PBEsol on HSE06 geometries run on zinc-blende InP in F-43m, Mg on In's site next to a vacancy of P, charge +1, spin 1/2, about C3v symmetry, nucleus: P with 4 In at 2.52 to 2.59 Å, 2.52 Å from the atom with the most spin, mean of 3 alike (remark: this charge is never the stable one; the isotropic part lacks core polarization; in a test radical the isotropic part was over 25% off the all-electron value) finished: isotropic ³¹P hyperfine coupling a = 10.7 MHz, axial ³¹P hyperfine coupling b (A∥ = a + 2b) = 9.47 MHz
DFT (r2SCAN) run on OsAl in Pm-3m, nickel-for-osmium substitution, rich limits set by the pure elements or spontaneous vacancies, ignoring other compounds (remark: not checked against measurements) finished: solution energy (Os-rich, Ni from bulk Ni) = -0.52 eV, solution energy (Al-rich, Ni from bulk Ni) = -1.41 eV
r2SCAN + harmonic transition-state theory run on excess argon atom in a-TiSi, mean over cells, no tunneling (remark: not checked against measurements; a site's energy may be too low, if the glass itself settled; a most stable site has a host atom moved to another place, and a lower one may have been missed; the chain of hops may not join up in DFT; for H in metallic glasses such barriers are mostly above the measured ones; a learned potential made the glass; may be off by several orders of magnitude) finished: log10 of the diffusivity in m²/s (25 °C) = -61.5, log10 of the diffusivity in m²/s (100 °C) = -50.6, log10 of the diffusivity in m²/s (400 °C) = -31.3
LAK on r2SCAN geometries run on In-Ga-O in the amorphous phase (In:Ga at. ratio 1:2), Ga atom (bonded to 4 O; 3.72 Å from the defect) at an O vacancy holding one H (charge -1; as H on metal; the missing O was bonded to 2 In and 2 Ga; nearest metals In at 1.8 Å, Ga at 2.0 Å, In at 2.1 Å, Ga at 2.5 Å and Ga at 3.7 Å) (remark: such values missed their lab check; a learned potential made the glass; metals trap two of the electrons, and in HSE06 such forms are almost never as stable as charge +1) finished: quadrupole coupling C_Q of ⁷¹Ga = -17.0 MHz
RPBE//rev-vdW-DF2 run on the reaction Al(CH3)(Cp)* → Al(Cp)* + CH3* on Al/Cu-terminated η2-CuAl(001) (axes b < c < a) finished: activation barrier from the adsorbed reactant = 0.10 eV
PBE0-D3(BJ) on r2SCAN+rVV10 geometries run on In2O3 with an amorphous structure, one He atom, at one cell's lowest site, centred 2.18 Å from the nearest atom of the undisturbed glass, closest contact He to O 2.28 Å (remark: not checked against measurements; a learned potential made the glass) finished: solution energy (from the free gas, negative if bound) = 0.49 eV
r2SCAN-D4//ωB97X-D3(BJ) run on gas-phase dissociative electron attachment e⁻ + Sc(OEt)3 → Sc(OEt)2 + OEt⁻ (remark: not checked against measurements) finished: thermochemical threshold energy at 0 K = 3.15 eV
collision-limit rate theory on ωB97M-V//ωB97X-D3(BJ) run on exchange reaction HfH2F2(g) + BH3(g) → HfH3F(g) + BH2F(g) (remark: not checked against measurements; no saddle was found, and the real rate may be far lower; the pair may be trapped as a complex) finished: log10 of an upper bound on the rate constant in cm³ molecule⁻¹ s⁻¹ (100 °C, high-pressure limit) = -21.8, log10 of an upper bound on the rate constant in cm³ molecule⁻¹ s⁻¹ (200 °C, high-pressure limit) = -19.1, log10 of an upper bound on the rate constant in cm³ molecule⁻¹ s⁻¹ (300 °C, high-pressure limit) = -17.3, log10 of an upper bound on the rate constant in cm³ molecule⁻¹ s⁻¹ (400 °C, high-pressure limit) = -16.0